Computed values

formula  system  functional  remark  area-normalised count of contacts from film oxygen to electrode tungsten [per nm²]  minimum O(film)–W(electrode) interatomic distance d_min [angstrom]  mean interfacial bond length between film O and electrode W [angstrom]  area-normalised count of contacts from film hafnium to electrode tungsten [per nm²]  minimum Hf(film)–W(electrode) interatomic distance d_min [angstrom]  mean interfacial bond length between film Hf and electrode W [angstrom]
shorted metal-ferroelectric-metal structure of Pca2_1 Hf₀.₅Zr₀.₅O₂(001) with W(110) as top and bottom electrodes  8 cation planes thick, ordered alloy, bcc W strained to fit the film, abrupt single-domain model, polarization counted from cubic fluorite, with 1/6 O added for each outermost cation at its top interface, polarized toward the top interface, at the interface that the polarization points away from  r2SCAN+rVV10  not checked against measurements  18.9  2.06  2.18  13.9  2.94  3.47